Simulation summary

Calculations on AgCsI2 [I4/mcm, #140] with the RPA on the volume (on r²SCAN's orbitals) yield a volume in the random-phase approximation of 38.63 A^3/atom.